bare h-La$_{2}$O$_{3}$(0001), surface O atom (bonded to H and 3 La; 0.4 Å above the adsorbate-free surface's top heavy atom) beside reacted acetylacetone (enol) (split into C5H7O2 (on La) and H (on O)), surface coverage 0.83 nm⁻² by r2SCAN ΔSCF on r2SCAN+rVV10 geometries (remark: its lab check passed, but had no case like this; the substrate's O line converged slowly; other products may be lower) -> O 1s CLS in the initial-state approximation, relative to the substrate peak 1.33 eV
(101) surface of α-cristobalite SiO$_{2}$ with a single-silanol density of 4.9 nm⁻², O atom (in C10H24N3O3W; bonded to O and C) of the adsorbed product of the step O-W(NtBu)2(NMe2)* + O3 → O-W(NtBu)2(NMeCH2-OOOH)* (earlier: W(NtBu)2(NMe2)2 binds at O-H and loses NMe2 as HNMe2), surface coverage 0.61 nm⁻² by r2SCAN ΔSCF on r2SCAN+rVV10 geometries (remark: its lab check passed, but had no case like this; the product may have lower forms) -> O 1s CLS in the initial-state approximation, relative to the substrate peak 2.02 eV
HfO$_{2}$(001) (monoclinic, hydroxylated, bridging OH at 7.6 nm⁻²), O atom (bonded to O and Hf of the surface; accepting an H bond from O) of adsorbed atomic O, surface coverage 0.95 nm⁻² by r2SCAN ΔSCF on r2SCAN+rVV10 geometries (remark: not checked against measurements) -> initial-state O 1s chemical shift referenced to O bonded to 2 H atoms in the free H$_{2}$O molecule 0.69 eV
bare cubic TaN(100), distorted, O atom (bonded to C and Si, and to Ta of the surface; O-C 1.44 Å, O-Si 1.70 Å, O-surface Ta 2.23 Å) of intact adsorbed Si(OEt)4, coverage 0.65 per nm² by r2SCAN ΔSCF on r2SCAN+rVV10 geometries (remark: not checked against measurements; the thin slab distorts; the surface is metastable, as it has a lower form; the slab is probably too thin, so it may be 0.4 eV off) -> initial-state part of the O 1s shift (relative to O bonded to C and Si in gaseous Si(OEt)4, after adding the adsorbate-free surface's work function) 1.82 eV
hydroxyl-terminated α-Al$_{2}$O$_{3}$(0001) at a bridging OH coverage of 15.3 nm⁻², surface O atom (bonded to H and 2 Al, and to Fe of the adsorbate; donating 2 H bonds to O; 0.1 Å above the adsorbate-free surface's top heavy atom) beside the adsorbed product of the step Fe(CO)5 → Fe(CO)4* + CO, surface coverage 0.73 nm⁻² by r2SCAN ΔSCF on r2SCAN+rVV10 geometries (remark: its lab check passed, but had no case like this; the product may have lower forms) -> O 1s CLS in the initial-state approximation, relative to the substrate peak 1.43 eV